Calculated properties

beta-Si3N4 (0001) surface, 6.0 NH2/nm² + 6.0 NH/nm², reaction Fe(CO)5 → Fe(CO)4* + CO (neutral ligand's displacement), A = 1.50 nm² per surface cell; r2SCAN+rVV10 (remark: not checked against measurements); ΔE‡ (from the adsorbed state): 1.58 eV; transition-state energy relative to the separated reactants: 1.14 eV; backward barrier from the adsorbed products: 0.65 eV; overall reaction barrier, maximum energy rise from any state to a subsequent state, including product desorption: 1.58 eV
CaMgSi2O6 (amorphous), reaction Ca-O + NH3 → Ca-NH2 + H-O of one molecule with one Ca-O bond, attack at Ca in 7-fold O coordination, breaking a typical 2.41 Å bond to O, which has 1 Si and 3 Ca nearest neighbors and bond angles of 98°, 101° and 161° with that bond; r2SCAN+rVV10 (remark: barely checked against measurements; a learned potential made the glass; other bonds change too; probably about 0.2 eV too low, to judge by coupled cluster on molecules; the search is unsure in glasses with a metal; the attacked bond doesn't fully break); ΔE‡ relative to the molecule's lowest minimum beside the bond: 1.40 eV
α-cristobalite SiO2(101) surface with 4.9 single silanols/nm², etch step (*CH2)SiF3 + H2O(g) → *CH3 + SiF3(OH)(g) (H2O breaking the last Si-C back bond), simulation cell of 1.63 nm²; r2SCAN+rVV10 (remark: this method missed its lab check on barriers); barrier height ΔE‡ above the adsorbed pre-reaction complex: 1.96 eV; transition-state energy relative to the separated reactants: 1.35 eV; backward barrier from the surface-bound products: 2.69 eV
bare HfO2(-111) (monoclinic), reaction MeOH → OMe* + H* (dissociative adsorption), in-plane supercell area of 1.31 nm²; RPBE//r2SCAN+rVV10 (remark: r2SCAN+rVV10 missed its lab check on barriers); intrinsic activation energy (adsorbed state to transition state): 0.28 eV; transition-state energy relative to the separated reactants: -0.30 eV; backward energy barrier: 0.33 eV